CH$_{3}$C(O)O adsorbed on the Rh (211) facet / rev-vdW-DF2 / net Bader charge on the adsorbate: -0.51 e / work function change on adsorption (one adsorbate per 1.07 nm²): -0.46 eV / highest harmonic wavenumber of the adsorbate: 3072 cm-1
Ru(C2H5)Cp(CO)2 adsorbed on Ru(10-15) precovered with 8.9 NH per nm², 1.69 nm² cell / rev-vdW-DF2 / net Bader charge on the adsorbate: -0.89 e / work function change on adsorption: 0.29 eV / highest harmonic wavenumber of the adsorbate: 3163 cm-1